We ran HISS on a Ge dangling bond (backed by three Ge) with added H near the interface of nitrided GeO2 on Ge(001) (0.9 Å into the Ge from interface 1) (remark: one site in one model; shallow levels aren't counted; a lower structure may be missing) and found that its q for all E<sub>F</sub> within the Ge band gap is 0.00 e.